Simulation summary

Task: estimate the rev-vdW-DF2//r²SCAN+rVV10 result for the reaction O-H* + Ru(tmm)(CO)3 → O-Ru(CO)3(tmm·H)* (Ru(tmm)(CO)3 = tricarbonyl(trimethylenemethane)ruthenium) at a full inhibitor layer of butylphosphonic acid (bound by BuPO3H2 + OH* → PC4H10O3* + H2O; 1.4 per nm²), less one molecule per cell, on amorphous WO3 with 4.1 OH/nm² (model of the native oxide on W) (1.46 nm² cell) (remark: not checked against measurements; from a constrained structure, not a true saddle; one patch of a glass that a learned potential made).
Answer: transition-state energy (relative to the separated reactants) 0.13 eV, activation barrier (from the adsorbed state) 0.76 eV and shift of the transition-state energy by the inhibitor (inhibited less uninhibited surface, each at its best site) -0.22 eV

Task: estimate the r²SCAN+rVV10 result for pseudomorphic Ta/Pt(100).
Answer: biaxial misfit strain (positive if stretched) (against its own bcc (100)) -15.7 % and biaxial misfit strain (positive if stretched) (against fcc (100) at the same volume per atom) -5.4 %